Calculated properties

HSE06 on r2SCAN geometries run on melt-quenched amorphous InGaZnO₄ (quench rate 3 K/ps), Ga atom (bonded to 4 O; 2.74 Å from the defect) at an O vacancy holding two H (charge +2; as one H on metal and a hydroxyl; the missing O was bonded to 2 In, 1 Ga and 1 Zn; nearest metals Ga at 1.9 Å, Zn at 2.1 Å, In at 2.3 Å, In at 2.5 Å and Zn at 3.3 Å) (remark: such values missed their lab check; a learned potential made the glass) finished: NQCC C_Q for Ga-71 = 15.4 MHz
DFT-r2SCAN run on a-In–Ga–Zn–O with cation ratio In:Ga:Zn = 1:1:4, Ga atom (bonded to 4 O at 1.84 to 1.87 Å), defect-free quenched configuration #4 (remark: such values missed their lab check; a learned potential made the glass) finished: NQCC C_Q for Ga-71 = 8.1 MHz, electric field gradient asymmetry parameter = 0.41
LAK on r2SCAN geometries run on a-In–Ga–Zn–O with cation ratio In:Ga:Zn = 5:1:6, Ga atom (bonded to 5 O; 3.80 Å from the defect) at interstitial H (charge -1; as H on metal; nearest metals In at 2.1 Å, In at 2.2 Å, In at 2.2 Å, In at 2.9 Å and Zn at 2.9 Å) (remark: such values missed their lab check; a learned potential made the glass; usually not the lowest form at this charge; the sign means little, as η is near 1) finished: NQCC C_Q for Ga-71 = 13.3 MHz
r2SCAN with semicore states run on a-In–Ga–Zn–O with cation ratio In:Ga:Zn = 4:1:1, Ga atom (bonded to 5 O at 1.90 to 2.00 Å), defect-free quenched configuration #3 (remark: such values missed their lab check; a learned potential made the glass) finished: NQCC C_Q for Ga-71 = 12.3 MHz
HSE06 on r2SCAN geometries run on a-In–Ga–Zn–O with cation ratio In:Ga:Zn = 5:1:3, Ga atom (bonded to 4 O; 2.93 Å from the defect) at an O vacancy (charge +2; the missing O was bonded to 1 In, 1 Ga and 2 Zn; nearest metals Zn at 2.0 Å, Zn at 2.3 Å, In at 2.6 Å, Ga at 2.9 Å and Ga at 3.2 Å) (remark: such values missed their lab check; a learned potential made the glass; includes a lasting rearrangement of the glass) finished: NQCC C_Q for Ga-71 = 18.8 MHz
HSE06 on r2SCAN geometries run on a-In–Ga–Zn–O with cation ratio In:Ga:Zn = 1:3:6, Ga atom (bonded to 4 O; 3.89 Å from the defect) at interstitial H (charge -1; as H on metal; nearest metals Zn at 1.6 Å, Zn at 1.7 Å, Ga at 2.3 Å, Zn at 2.9 Å and Zn at 3.0 Å) (remark: such values missed their lab check; a learned potential made the glass; usually not the lowest form at this charge; the sign means little, as η is near 1) finished: NQCC C_Q for Ga-71 = -23.2 MHz
HSE06 on r2SCAN geometries run on amorphous Ga2O3, Ga atom (bonded to 5 O; 3.08 Å from the defect) at interstitial H (charge -1; as H on metal; nearest metals Ga at 1.5 Å, Ga at 3.0 Å, Ga at 3.1 Å, Ga at 3.1 Å and Ga at 3.2 Å) (remark: such values missed their lab check; a learned potential made the glass; usually not the lowest form at this charge) finished: NQCC C_Q for Ga-71 = -17.3 MHz
HSE06 on r2SCAN geometries run on amorphous In-Ga-Zn oxide (In:Ga:Zn = 1:2:1), Ga atom (bonded to 5 O; 3.95 Å from the defect) at an O vacancy holding one H (charge +1; as H on metal; the missing O was bonded to 3 Ga; nearest metals Ga at 1.9 Å, Ga at 2.3 Å, Ga at 2.3 Å, Zn at 2.5 Å and Ga at 3.4 Å) (remark: such values missed their lab check; a learned potential made the glass) finished: NQCC C_Q for Ga-71 = 20.8 MHz
LAK on r2SCAN geometries run on a-In–Ga–Zn–O with cation ratio In:Ga:Zn = 1:1:2, Ga atom (bonded to 4 O; 3.41 Å from the defect) at interstitial H (charge -1; as H on metal; nearest metals Ga at 1.6 Å, Ga at 2.4 Å, In at 2.4 Å, Zn at 2.5 Å and Zn at 3.2 Å) (remark: such values missed their lab check; a learned potential made the glass; usually not the lowest form at this charge; the sign means little, as η is near 1) finished: NQCC C_Q for Ga-71 = -8.3 MHz
DFT-r2SCAN run on In-Ga-O in the amorphous phase (In:Ga at. ratio 1:5), Ga atom (bonded to 4 O; 3.95 Å from the defect) at interstitial H (charge +1; as a hydroxyl; nearest metals In at 2.4 Å, Ga at 2.5 Å, In at 2.6 Å, Ga at 3.0 Å and Ga at 3.4 Å) (remark: such values missed their lab check; a learned potential made the glass; the sign means little, as η is near 1) finished: NQCC C_Q for Ga-71 = -3.1 MHz, electric field gradient asymmetry parameter = 0.94
DFT-r2SCAN run on amorphous Ga-Zn oxide (Ga:Zn = 5:1), Ga atom (bonded to 4 O; 3.60 Å from the defect) at interstitial H (charge +1; as a hydroxyl; nearest metals Ga at 2.3 Å, Ga at 2.4 Å, Ga at 2.5 Å, Ga at 2.5 Å and Ga at 3.1 Å) (remark: such values missed their lab check; a learned potential made the glass) finished: NQCC C_Q for Ga-71 = -14.2 MHz, electric field gradient asymmetry parameter = 0.89
r2SCAN with semicore states run on amorphous In-Ga-Zn oxide (In:Ga:Zn = 1:4:1), Ga atom (bonded to 4 O at 1.80 to 1.88 Å), defect-free, quenched sample 2 (remark: such values missed their lab check; a learned potential made the glass; the sign means little, as η is near 1) finished: NQCC C_Q for Ga-71 = 15.3 MHz